Formula	Case	Theory	Remark	Result
an As dangling bond (backed by one As, one Ga and one In) with added F near the interface of Al2O3 on As-terminated In0.5Ga0.5As(001)	0.9 Å into the In0.5Ga0.5As from interface 1, the upper As-terminated (001) face of In0.5Ga0.5As against Al2O3	HSE	one site in one model; one charge is only metastable; a lower structure may be missing; the passivant doesn't stay bonded at the defect; the defect moves or rebonds away from this site; this method missed its lab check	transition level above valence band of In0.5Ga0.5As (0/-1) -0.14 eV
β-ZrF₄(100) with one additional formula unit of ZrF₄	ligand transfer F* + Hacac → acac* + HF, which hands acac to the added Zr atom (originally bonded to 6 F), 1.54 nm² supercell	r²SCAN+rVV10	the saddle may be that of another motion	Bader charge of the reacting F atom at the transition state -0.73 e; Bader charge of the reacting H atom at the transition state 0.75 e